DFT results

BaMn₂F₆ in P-31m, trigonal, FM configuration / B3PW91 / calculated band gap 4.9 eV
Zn₂AsN₃ in Cmc2₁, orthorhombic / PBEsol / calculated band gap 1.4 eV
Pd3PtNi6 in Pm, Pm order with 18% unlike pairs / HSE06 / calculated band gap 0.0 eV
Ti2HfMoC4 in C2/m / rMS-RPBEl / calculated band gap 0.0 eV
ordered InP₀.₃₇₅Sb₀.₆₂₅ in C222, orthorhombic / HSE06 / calculated band gap 0.0 eV
W₂RuPd₂Si₄ in P3m1, trigonal, at the lattice parameters of W₂RuNi₂Si₄ / r2SCAN / calculated band gap 0.0 eV
C₁₂H₁₂N₂Te₂ in P-1, triclinic, under 2 GPa / RS-DDH / calculated band gap 2.7 eV
ordered AlP₀.₅Sb₀.₅ in I-42d, tetragonal, [100] axis strained uniaxially by -2.4% / M06-2X / calculated band gap 3.7 eV
MgTiF₆ (magnesium hexafluorotitanate) in Fm-3m, cubic / HSE06 / calculated band gap 6.8 eV
Ba₂CaMgCd₂P₂As₂ in Cm, monoclinic / MN12-SX / calculated band gap 1.3 eV
BaBiPO₆ in P312, trigonal / HSE06 / calculated band gap 3.1 eV
NaHoS₂ in R-3m, rhombohedral / PBEsol (remark: not the ground state; doubtful) / calculated band gap 0.3 eV
SrW₂O₆ in P-31m, trigonal, at the lattice parameters of CaW₂O₆ / PBEsol / calculated band gap 0.0 eV
Nb₄Ru₅Pt in C2/m, monoclinic / BEEF-vdW / calculated band gap 0.0 eV
Cd4Hf3SnO12 in P-1, -1.5% uniaxial strain along [001] / HSE06 / calculated band gap 3.8 eV
Sc₆TeSe₄ in C2/m, monoclinic, at the lattice parameters of Sc₆TeS₄ / HSE06 / calculated band gap 0.0 eV